Computed values

Calculations on an AlCa3O(100) slab (Pm-3m, #221) with r²SCAN (remark: on the Ca2O side of (100), N next to Ca, H to Ca and O) yield a r2SCAN activation energy for dissociation of adsorbed NH3 of 0.55 eV and a r2SCAN saddle-point energy for NH3 dissociation of -0.045 eV.

With r²SCAN, we obtain for the (0001) surface of InZr3N2 (P63/mmc) (remark: on the Zr side of (0001), next to Zr) a r2SCAN activation energy for dissociation of adsorbed NH3 of 0.23 eV, a r2SCAN saddle-point energy for NH3 dissociation of -0.839 eV and an EFS(NH3 dissociation, adjacent fragments, r²SCAN) of -3.32 eV.

Calculations on a P3SY4(001) slab (I4/mmm, #139) with r²SCAN (remark: on the YP side of (001), N next to Y, H to P and Y) yield a r2SCAN activation energy for dissociation of adsorbed NH3 of 1.32 eV, a r2SCAN activation energy for NH3 dissociation from the gas phase of 0.42 eV, an EFS(NH3 dissociation, adjacent fragments, r²SCAN) of 0.40 eV and a r2SCAN saddle-point energy for NH3 dissociation of 0.424 eV.

With r²SCAN, we obtain for a C40 Si2Ti(11-21) slab (remark: on (11−21), N next to Ti, H to Si and Ti) a r2SCAN activation energy for dissociation of adsorbed NH3 of 1.18 eV, a r2SCAN saddle-point energy for NH3 dissociation of -0.163 eV and an EFS(NH3 dissociation, adjacent fragments, r²SCAN) of -0.90 eV.